compound & space group & system & method & density of electronic states g(E) within roughly 0.4 eV on either side of the Fermi level [states/eV per atom] \\
\hline
NbWS4 & P-6m2 & neutral point defect O(i), 24-site supercell & PBE+D3(BJ) & 0.295 \\
Ag3Sb & Pmm2 & neutral point defect Va(Sb), 32-site supercell & DFT (PBE) & 0.328 \\
rocksalt SnSb & - & point defect In(Sb), 1 out of 16 & DFT (r2SCAN) & 0.435 \\
δ′-Ti2N & I41/amd & point defect C(N), 1 out of 10 & DFT (PBE) & 0.507 \\